Calculated properties

Formula & Case & Method & Remark & Result \\
\hline
the reaction CH3CH* → CH3* + CH* on Al/Sc-terminated Al3Sc(111) & - & harmonic transition-state theory on rev-vdW-DF2 & this method missed its lab check on barriers & log10 of the forward rate constant in s⁻¹ (200 °C) -4.6; log10 of the forward rate constant in s⁻¹ (300 °C) -1.3; log10 of the forward rate constant in s⁻¹ (400 °C) 1.1; log10 of the backward rate constant in s⁻¹ (300 °C, per site at unit coverages) 2.3 \\
CH3CHCH2* on N/Ti-terminated TiN(100) & - & r²SCAN+rVV10//rev-vdW-DF2 & the same calculation in rev-vdW-DF2 missed its lab check & adsorption energy (negative if bound) -0.65 eV; formation energy (against CH4(g) and H2(g)) 2.52 eV \\
barium and molybdenum co-doped tetragonal-phase HfO2 (P42/nmc), at 6.25% and 6.25% of cation sites, respectively & fully relaxed, single Hf28Ba2Mo2O64 SQS & r²SCAN+rVV10 & the tetragonal cell is distorted, and is tetragonal only on average & mean Bader charge of Ba 1.55 e; mean Bader charge of Hf 2.73 e; mean Bader charge of Mo 2.81 e; mean Bader charge of O -1.33 e \\
fcc Rh(111)/hcp Ru(0001)/fcc Rh(111) junction with 4 atomic layers of Ru & listed from the bottom up, strained by up to 0.4%, close-packed rows parallel, the two leads twinned & DFT (r2SCAN) & an idealized interface & interlayer spacing (between the lower Rh and the Ru) 2.16 Å; shortest Rh-Ru distance (between the lower Rh and the Ru) 2.66 Å \\